Calculated properties

When a Ba substitutional on Y (Ba_{Y}) in yttrium orthovanadate (YVO4) (space group I41/amd) (1-in-6 replacement) is calculated with DFT-r2SCAN (remark: doubtful: the moment doesn't fit the electron count, so bands are partly filled on this k-mesh), the total spin moment per cell is 0.519 Bohr magnetons and the largest atomic spin magnetic moment is 0.054 Bohr magnetons.
When a neutral Ta-on-Mo antisite (next to 6 Se) in Ta2Mo2Se5Te3 (space group P3m1) (36-atom cell) is calculated with HISS (remark: doubtful), the total spin moment per cell is 6.055 Bohr magnetons.
When a Ge substitutional on P (GeP) (site 1 of 3) in ordered Ga0.4Al0.6P (space group I-4m2) (1-in-25 replacement) is calculated with DFT-r2SCAN (remark: doubtful), the total spin moment per cell is 0.250 Bohr magnetons and the largest atomic spin magnetic moment is 0.042 Bohr magnetons.
We ran GAM on a neutral Cu vacancy (VCu) (site 2 of 2) in MgCu2P2O8 (space group P1) (26-atom host supercell) and found that its total spin moment per cell is 0.999 Bohr magnetons and its largest atomic spin magnetic moment is 0.600 Bohr magnetons.
We ran N12 on neutral antisite vanadium on the La sublattice in La2ZnVO6 (space group R-3) (30-atom host supercell) and found that its total spin moment per cell is 5.003 Bohr magnetons and its largest atomic spin magnetic moment is 1.844 Bohr magnetons.
When a Cd substitutional on Ag (CdAg) in Ag2HgO4 (space group I41/a) (1-in-8 replacement) is calculated with DSH, the total spin moment per cell is 1 Bohr magnetons and the largest atomic spin magnetic moment is 0.254 Bohr magnetons.
We ran AM05 on a neutral S vacancy (Vac_{S}) (3-fold site) in Na2NbVS4 (space group P-6m2) (32-atom host supercell) (remark: doubtful: the moment doesn't fit the electron count, so bands are partly filled on this k-mesh) and found that its total spin moment per cell is 2.132 Bohr magnetons and its largest atomic spin magnetic moment is 1.123 Bohr magnetons.
When an In substitutional on Li (InLi) in ferroelectric lithium niobate (1-in-8 replacement) is calculated with TM (remark: doubtful: the moment doesn't fit the electron count, so bands are partly filled on this k-mesh), the total spin moment per cell is 0.741 Bohr magnetons and the largest atomic spin magnetic moment is 0.140 Bohr magnetons.